First-principles data

GaIr2CsSi [I4mm] by DFT (PBE) → magnetic moment 0.00 μ_B/atom
BeNi3 [Pm-3m] by DFT (PBE) → magnetic moment 0.31 μ_B/atom
příbramite (CuSbSe2) [Pnma] by r2SCAN meta-GGA → magnetic moment 0.00 μ_B/atom
Ir2ThSi2 [P4/nmm] by r2SCAN meta-GGA → magnetic moment 0.00 μ_B/atom